Calculated properties

polar orthorhombic HfO₂ (space group 29) with cation-site La at 18.8% and compensating O vacancies on 4.69% of the O sublattice (stress-free, one quasi-random Hf26La6O61 cell) was studied in GGA-PBEsol (remark: not checked against measurements; the polar phase is strongly distorted), where its computed E_gap (counting any defect levels) equals 3.68 eV.
Within HSE, polar orthorhombic (Pca21) ZrO2 with Gd on 12.5% of the cation sites, Si on 6.25% of the cation sites and compensating vacancies on 3.12% of the O sites (stress-free, one quasi-random Zr26Gd4Si2O62 cell) (remark: not checked against measurements; the polar phase is strongly distorted; 4f levels left out) is found to have a computed E_gap (counting any defect levels) of 5.42 eV.
vacancy-compensated Gd-doped HfO₂ (monoclinic, P21/c) with 6.25% Gd on cation sites and 1.56% vacancies on O sites (stress-free, one quasi-random Hf30Gd2O63 cell) was studied in HSE (remark: not checked against measurements; 4f levels left out), where its computed E_gap (counting any defect levels) equals 5.49 eV.
polar orthorhombic Hf₀.₅Zr₀.₅O₂ (space group 29) with cation-site Mg at 3.12% and compensating O vacancies on 1.56% of the O sublattice ((001) film at -3% biaxial strain, one quasi-random Zr16Hf15MgO63 cell, uniform polarization reversal through the tetragonal structure) was studied in HSE06 on r²SCAN+rVV10 geometries, where its computed E_gap (at the transition state) equals 5.56 eV.
tetragonal (P42/nmc) HfO2 with Gd on 6.25% of the cation sites and Nb on 6.25% of the cation sites (stress-free, one quasi-random Hf28Gd2Nb2O64 cell) was studied in HSE (remark: not checked against measurements; the tetragonal cell is distorted, and is tetragonal only on average; 4f levels left out), where its computed E_gap (counting any defect levels) equals 5.04 eV.
w-Zn₀.₆₇Mg₀.₃₃O with 4.17% Sn and 4.17% compensating vacancies on the cation sublattice (stress-free, one quasi-random Zn28Mg16Sn2O48 cell) was studied in r²SCAN (remark: the same calculation in HSE06 missed its lab check), where its computed E_gap (counting any defect levels) equals 1.75 eV.
wurtzite AlN alloyed with Er at 33.3% of the cation sites (stress-free, one quasi-random Al32Er16N48 cell) was studied in HSE06 on r²SCAN+rVV10 geometries (remark: this method missed its lab check; 4f levels left out), where its computed E_gap (counting any defect levels) equals 4.03 eV.
HfO₂ + 6.25 at.% Ti (cation basis), orthorhombic Pbca, antipolar (clamped to the polar phase's (111) plane at +3% biaxial strain, in its own lowest orientation, one quasi-random Hf30Ti2O64 cell) was studied in LDA (remark: not checked against measurements), where its computed E_gap (counting any defect levels) equals 2.88 eV.
wurtzite AlN with Mg and Zr substituting for 12.5% and 12.5% of all cations, respectively, and confined to every second (0001) plane (stress-free, Al36Mg6Zr6N48 cell) was studied in r²SCAN+rVV10 (remark: the same calculation in HSE06 missed its lab check), where its computed E_gap (counting any defect levels) equals 2.68 eV.
lanthanum–germanium co-doped tetragonal Hf₀.₅Zr₀.₅O₂ (P42/nmc), on 6.25% and 3.12% of cation sites respectively, with 1.56% of O sites vacant as compensation (stress-free, one quasi-random Zr15Hf14La2GeO63 cell) was studied in HSE06 on r²SCAN+rVV10 geometries (remark: not checked against measurements), where its computed E_gap (counting any defect levels) equals 5.81 eV.
wurtzite Ga₀.₇₅Sc₀.₂₅N alloyed with Y at 8.33% of the cation sites (stress-free, one quasi-random Ga32Sc12Y4N48 cell) was studied in HSE (remark: this method missed its lab check), where its computed E_gap (counting any defect levels) equals 3.48 eV.
wurtzite AlN with oxygen substituted on 12.5% of anion sites and a compensating cation-vacancy concentration of 4.17% of cation sites (stress-free, Al46N42O6 cell) was studied in GGA-PBEsol (remark: the same calculation in HSE06 missed its lab check), where its computed E_gap (counting any defect levels) equals 3.07 eV.